[r2SCAN+D3(BJ)] Au4Ge3MgSr2 in C222, orthorhombic, In_Ge defect (4-fold site), 1/9 substitution: density of states within about 0.4 eV of the Fermi level = 0.412 states/eV per atom
[hybrid DFT (HSE06)] Hf5ScSi4 in P4/m, tetragonal, neutral V_Si defect, cell size N_atoms = 40: density of states within about 0.4 eV of the Fermi level = 0.565 states/eV per atom
[MS-PBEl] In2S3Se2 in C2/m, monoclinic (remark: doubtful: it includes the strain energy of another functional's geometry): formation energy = -0.19 eV/atom
[DFT-PBEsol] Fe2TlS3 in Cmcm, neutral S vacancy (4-fold site), 24-atom cell (remark: doubtful: the cells may be in different spin or electronic states, so their differences needn't come from the stated change): net spin moment of the cell = 3.929 μB